DFT results

With DFT-PBEsol, we obtain for tetragonal Zr2CuAs4 in P-4m2, #115 an energy of formation of -0.75 eV/atom.

Calculations on HfSc2Cu3Al6 in C2/m with DFT-r2SCAN yield an energy of formation of -0.39 eV/atom.

Calculations on HfTiAl6 in P4/mmm with DFT-PBEsol yield an energy of formation of -0.38 eV/atom.

Calculations on rhombohedral ordered In0.2Al0.8Sb in R3m, #160 with PET-OMat-S (machine-learned potential) yield an energy of formation of -0.13 eV/atom.

Calculations on orthorhombic WRuAg2 in Amm2, #38 with PET-OMat-S (machine-learned potential) yield an energy of formation of 0.58 eV/atom.

With DFT-PBEsol, we obtain for orthorhombic ordered YTe1.25Se0.75 in Fmm2, #42 an energy of formation of -1.35 eV/atom.

Calculations on Rb2Cd2SnTe4 in C2/m with DFT-PBEsol yield an energy of formation of -0.61 eV/atom.

Calculations on tetragonal MgPt2In in I4/mmm, #139 with MACE-MPA-0 (machine-learned potential) yield an energy of formation of -0.68 eV/atom.

With optB88-vdW, we obtain for orthorhombic MoWTi2Si4 in Pmm2, #25 (remark: doubtful: it includes the strain energy of another functional's geometry) an energy of formation of -0.19 eV/atom.

Calculations on monoclinic RaO2 in C2/m, #12 with LAK (remark: doubtful: it includes the strain energy of another functional's geometry) yield an energy of formation of -2.04 eV/atom.

Calculations on monoclinic ordered GeS0.5Se1.5 in Cm, #8 with HSE06+D3(BJ) yield an energy of formation of -0.30 eV/atom.

With PET-OMAD-S (machine-learned potential), we obtain for tetragonal TiNbZn2 in P4/mmm, #123 an energy of formation of -0.16 eV/atom.

With DFT-r2SCAN, we obtain for orthorhombic Rb2ZrClI2Br3 in Fmm2, #42 an energy of formation of -1.89 eV/atom.

With DFT-PBEsol, we obtain for orthorhombic MoNi5 in Cmmm, #65 an energy of formation of -0.06 eV/atom.

With DFT-r2SCAN, we obtain for trigonal BaInAs in P3m1, #156 an energy of formation of -0.91 eV/atom.

Calculations on tetragonal MgHfN2 in I41/amd, #141 with RPA@r2SCAN yield an energy of formation of -1.60 eV/atom.

With DFT (LDA), we obtain for triclinic CaMg3P2N6 in P1, #1 (remark: doubtful: it includes the strain energy of another functional's geometry) an energy of formation of -1.48 eV/atom.

Calculations on cubic SiC2N4 in Pn-3m, #224 with DFT-HSE06 yield an energy of formation of -0.18 eV/atom.

Calculations on tetragonal MnW5Si2 in P-4m2, #115 with DFT-r2SCAN (remark: doubtful: a missing or small moment may come from starting with too little spin, or none) yield an energy of formation of 0.00 eV/atom.

Calculations on orthorhombic HfNbMo2C4 in Pmm2, #25 with DFT-HSE06 yield an energy of formation of -0.35 eV/atom.

Calculations on orthorhombic TaTi3Mo4 in Pmmm, #47 with DFT-PBEsol yield an energy of formation of -0.08 eV/atom.

With BEEF-vdW, we obtain for tetragonal Ti4MoAl3 in P4/mmm, #123 an energy of formation of -0.33 eV/atom.

Calculations on Sc6Sn2C in P-3m1 with MACE-MPA-0 (machine-learned potential) yield an energy of formation of -0.61 eV/atom.

Calculations on TaMoAuPt in Pmmm with DFT (LDA) yield an energy of formation of -0.23 eV/atom.